r²SCAN predicts that an O atom (bonded to 2 Ga and 1 Zn at 1.85 to 1.94 Å) in a-InGaZnO₄ (cooling rate 270 K/ps) (non-defective cell, melt-quench realization 6) (remark: such values missed their lab check; a learned potential made the glass) has a ¹⁷O quadrupole coupling C_Q (eQV_zz/h) of 5.09 MHz and an EFG asymmetry parameter η of 0.37.